Computed values

1. α-cristobalite SiO<sub>2</sub>(101) surface with 4.9 single silanol groups/nm², reaction O-GaEt2* + N2H4 → O-GaEt(NHNH2)* + C2H6 (co-reactant's ligand exchange; following O-H* + GaEt3 → O-GaEt2* + C2H6; the grafted Ga is bonded to one O and one OH of the surface), A<sub>cell</sub> = 1.63 nm²: r2SCAN+rVV10 (remark: includes a rearrangement of the surface) change in zero-point energy upon adsorption, before any reaction 0.06 eV